Simulation summary

- CaMg2Bi2 (P-3m1): GLLB-SC calculated electronic band gap 1.44 eV
- GaAl2AsSb2 (I-4m2): TPSS calculated electronic band gap 0.53 eV
- c-boron phosphide: WC calculated electronic band gap 1.23 eV; vs measured: band gap 2.0 eV (zinc blende)
- Tl3TaS4 (I-43m): HSE06@PBE calculated electronic band gap 3.18 eV; vs measured: optical gap 2.6 eV (optical transmittance edge)